First-principles data

We ran PBEsol+DMFT on monoclinic MoWPt4 [C2/m] and found that its largest lasting magnetic moment of any d shell in the paramagnetic regime is 0.134 μ_B, its maximum instantaneous local moment of a d shell is 1.777 μ_B and its quasiparticle mass enhancement is 1.043.
We ran PBEsol+DMFT on HfGa2-type TiAl2 and found that its largest lasting magnetic moment of any d shell in the paramagnetic regime is 0.084 μ_B and its maximum instantaneous local moment of a d shell is 1.651 μ_B.
We ran PBEsol+DMFT on a neutral titanium monovacancy (VTi) (4-fold site) in rhombohedral Ti8CN4 [R-3m] (calculated in a cell of 26 atoms) and found that its largest lasting magnetic moment of any d shell in the paramagnetic regime is 0.155 μ_B and its maximum instantaneous local moment of a d shell is 1.560 μ_B.
When a 2D slab of monoclinic PdBr3 [C2/m] (2-layer slab) is calculated with PBEsol+DMFT, the largest lasting magnetic moment of any d shell in the paramagnetic regime is 0.258 μ_B, the maximum instantaneous local moment of a d shell is 1.014 μ_B and the quasiparticle mass enhancement is 1.297.
When rhombohedral Hf2NbCr2C5 [R3m] is calculated with PBEsol+DMFT, the largest lasting magnetic moment of any d shell in the paramagnetic regime is 1.167 μ_B and the maximum instantaneous local moment of a d shell is 2.210 μ_B.
When a neutral fluorine interstitial (F(i)) in cubic CuInAl4O8 [F-43m] (calculated in a cell of 28 atoms) is calculated with PBEsol+DMFT, the largest lasting magnetic moment of any d shell in the paramagnetic regime is 0.949 μ_B and the maximum instantaneous local moment of a d shell is 0.983 μ_B.
We ran PBEsol+DMFT on a neutral iron monovacancy (VFe) (site 3 of 3) in orthorhombic Fe3PtNi4 [Pmmm] (calculated in a cell of 32 atoms) and found that its largest lasting magnetic moment of any d shell in the paramagnetic regime is 2.631 μ_B and its maximum instantaneous local moment of a d shell is 2.820 μ_B.
We ran PBEsol+DMFT on the (110) surface of Ta3V [Fm-3m] (4.5 Å film) and found that its largest lasting magnetic moment of any d shell in the paramagnetic regime is 0.485 μ_B, its maximum instantaneous local moment of a d shell is 1.943 μ_B and its quasiparticle mass enhancement is 1.147.